{"compound": "near-interface oxygen interstitial in a-HfO2/ML-MoS2", "system": "0.0 Å into the monolayer MoS2 from interface 2, bonded to 1 Hf + 1 S at charge 0, bonded to 1 Hf + 1 S at charge -2", "method": "r2SCAN+rVV10", "remark": "one site in one model; shallow levels aren't counted; includes a wider rearrangement of the stack", "energetically favored charge state with EF at the top of the valence band of monolayer MoS2 [e]": 0.00, "most stable charge state for EF at the CBM of single-layer MoS2 [e]": -2}
{"compound": "interstitial H near the interface of amorphous SiO2 on monolayer MoS2", "system": "0.4 Å into the monolayer MoS2 from interface 1, bonded to 1 O at charge +1, bonded to 1 H at charge -1", "method": "r2SCAN+rVV10", "remark": "one site in one model; shallow levels aren't counted; includes a wider rearrangement of the stack; the defect moves or rebonds away from this site; its depth differs with its charge", "energetically favored charge state with EF at the top of the valence band of monolayer MoS2 [e]": 1, "most stable charge state for EF at the CBM of single-layer MoS2 [e]": -1}